With mTASK, we obtain for the (010) face of AlCuSeTe (Cc, #9) (thickness t = 16.3 Å) a calculated smallest direct gap of 2.249 eV. With BLYP, we obtain for the (001) face of Al₂Zn₄Sc₃ (C2/m, #12) (thickness t = 21.8 Å) (remark: doubtful: it includes the strain energy of another functional's geometry) a surface energy of 1.00 J/m². Calculations on the neutral rubidium vacancy (V_Rb) (site 2 of 2) in Rb₂O (R-3m, #166) (supercell size: 24 atoms, chemical potential limit: Rb-rich) with PET-OMat-S (machine-learned potential) yield a formation energy of 1.73 eV. Calculations on PdIr₄Nb₅ (P4/mmm, #123) with DFT-HSE06 yield a calculated band gap of 0.00 eV. Calculations on the neutral lanthanum self-interstitial (Laᵢ) in BiLa₂Te (I4₁/amd, #141) (simulation box of 32 atoms) with DFT-HSE06 yield a density of states within about 0.4 eV of the Fermi level of 0.467 states/eV per atom. With DFT-PBEsol, we obtain for In₆AuCo₂Pd (Pm, #6) a reflectance at 589 nm of 57.27 %, a refractive index at 589 nm of 3.785, an extinction coefficient at 589 nm of 3.540, a refractive index at 193 nm of 0.978 and an extinction coefficient at 193 nm of 2.044. Calculations on the (001) face of Ga₅Zn₂Ag₄ (C2/m, #12) (thickness t = 12.6 Å) with DFT-r2SCAN yield a work function of 4.34 eV. Calculations on FeMnSi (P-62m, #189) with DFT-PBEsol yield a lattice constant a of 6.297 Å, a lattice constant c of 3.003 Å, a density of 6.710 g/cm³, a mean distance to the nearest neighbour of 2.334 Å and a shortest distance between two atoms of 2.245 Å. Calculations on the (110) face of K₂RbH₂F (I4/mmm, #139) (thickness t = 11.2 Å) with DFT (LDA) yield an electron affinity of 0.83 eV. Calculations on a neutral Ta vacancy (site 2 of 5) in Ta5Nb3C4 (Cm) (36-atom cell) with HISS yield a density of states within about 0.4 eV of the Fermi level of 0.246 states/eV per atom. When undoped MgSiP2 (chalcopyrite, I-42d) is measured, the band gap is 2.03 eV. Calculations on a ruthenium substitutional on silicon (Ru_Si) in chalcopyrite MgSiP₂ (substitution level 1/10) with DFT-HSE06 yield a calculated widest gap near the Fermi level of 1.392 eV and a calculated gap between filled and empty levels of 1.392 eV. With r2SCAN+D3(BJ), we obtain for a two-dimensional structure of CdClI (P2₁/m, #11) (number of layers: 2) a calculated band gap of 3.21 eV. Calculations on Zn₄PdAg₃Ba₂ (C222, #21) with DFT-r2SCAN yield a density of 7.093 g/cm³, a mean distance to the nearest neighbour of 2.784 Å, a lattice constant a of 6.635 Å, a lattice constant b of 10.07 Å, a lattice constant c of 6.769 Å and a mean distance from Ag to its 4 nearest neighbours of 2.673 Å. With WC, we obtain for Mn substituting for Rh in InRhF6 (R-3) (1 in 4) (remark: doubtful) a net spin moment of the cell of 4 μB. Calculations on the (10-10) face of In₃Cu₂RhMg₃ (P-62m, #189) (thickness t = 13.1 Å) with DFT-PBEsol yield a calculated band gap of 0.00 eV. Calculations on Ir substituting for Co in Co2AlSi2 (P-3m1) (1 in 18) with DFT-r2SCAN yield a substitution energy of -0.14 eV.